Simulation summary

## bare Ru(0001) versus α-cristobalite SiO2(101) with 4.9 Cl per nm², initial uptake of bis(cyclopentadienyl)ruthenium with no inhibitor, precursor pressure of 10 Pa
transition-state theory on optB88-vdW//r2SCAN+rVV10 (no better than guessing on published processes) results
remark: r2SCAN+rVV10 missed its lab check on sticking probabilities; first steps on ideal surfaces, not a film's selectivity; the limits are for a further step that takes 1 s or no time; this approach missed its lab check on selectivity; uptake on Ru(0001) may be too high
lower limit of log10 of the uptake rate on Ru(0001) over that on chlorinated cristobalite (150 °C): 66.0
lower limit of log10 of the uptake rate on Ru(0001) over that on chlorinated cristobalite (250 °C): 54.3
lower limit of log10 of the uptake rate on Ru(0001) over that on chlorinated cristobalite (350 °C): 46.3
upper limit of log10 of the uptake rate on Ru(0001) over that on chlorinated cristobalite (150 °C): 71.5
upper limit of log10 of the uptake rate on Ru(0001) over that on chlorinated cristobalite (250 °C): 60.9
upper limit of log10 of the uptake rate on Ru(0001) over that on chlorinated cristobalite (350 °C): 53.7